Computed values

At the DFT-r2SCAN level, GaMoTi2 (P4/mmm, No. 123) shows an average Bader volume per Ti atom of 10.9 Å^3, an average Bader volume per Mo atom of 21.1 Å^3 and an average Bader volume per Ga atom of 20.0 Å^3.

At the r2SCAN+rVV10 level, FeB12H12 (P-1, No. 2) shows an average Bader volume per Fe atom of 11.5 Å^3, an average Bader volume per B atom of 6.6 Å^3 and an average Bader volume per H atom of 10.4 Å^3.